First-principles data

r2SCAN + transition-state theory with r2SCAN vibrations run on W vacancy on the Si/W-terminated (103) surface of C11b WSi₂, unreconstructed (remark: this method missed its lab check on pure metals' adatoms; a lower path may exist; may not be converged with the cell's size; uses lower magnetic states in which it wasn't relaxed; this ideal face wouldn't be stable in equilibrium) finished: log10 of the [010]-direction defect diffusion coefficient in cm²/s at 300 °C = -27.2
r2SCAN + transition-state theory with r2SCAN vibrations run on the Pd vacancy on Si-terminated MnP-type PdSi(011), ideal cut, lowest-energy termination (remark: this method missed its lab check on pure metals' adatoms; its lowest form is Si vacancy plus Si on Pd's site; a lower path may exist; this ideal face wouldn't be stable in equilibrium) finished: log10 of the [100]-direction defect diffusion coefficient in cm²/s at 300 °C = -11.1, log10 of the surface-layer thickness–diffusivity product for mass transport (δD, cm^3 s^-1), 100 °C, along [100], at exact stoichiometry = -27.4, log10 of the surface-layer thickness–diffusivity product for mass transport (δD, cm^3 s^-1), 300 °C, along [100], at exact stoichiometry = -20.8, log10 of the surface-layer thickness–diffusivity product for mass transport (δD, cm^3 s^-1), 400 °C, along [100], at exact stoichiometry = -19.0